Calculated properties

r2SCAN+rVV10 run on bcc Cs (111) on top of trigonal SrGeTeO6 (11-22) finished: minimum atom–atom distance between film and substrate = 2.64 Å, interface dipole barrier = -1.76 eV
r2SCAN+rVV10 run on tetragonal MoO2 (100) on top of wurtzite-stannite Cu2HgSiS4 (010) (remark: this method failed a lab check: work of separation) finished: work of separation = 0.40 J m⁻²